DFT results

Calculations on Au4CuGa (space group #65) with MACE-MPA-0 (machine-learned potential) yield a formation energy from the elements of -0.09 eV/atom.

With RPA@r²SCAN, we obtain for TaAsTe (space group P4/nmm) a formation energy from the elements of -0.16 eV/atom.

Calculations on BaAg2SbSi (space group #107) with r2SCAN yield a formation energy from the elements of -0.44 eV/atom.

With PBEsol, we obtain for KNaPuCl6 (space group #8) a formation energy from the elements of -1.85 eV/atom.

Calculations on Ni5Pt3 (space group #119) with PBEsol yield a formation energy from the elements of -0.07 eV/atom.

With LDA, we obtain for MnNiGa (space group #194) a formation energy from the elements of -0.20 eV/atom.

With MS-B86bl, we obtain for TaTi2 (space group #227) a formation energy from the elements of 0.22 eV/atom.

Calculations on Hf2ZrMo3N6 (space group P-62m) with HSE06 (remark: doubtful: it includes the strain energy of another functional's geometry) yield a formation energy from the elements of -0.97 eV/atom.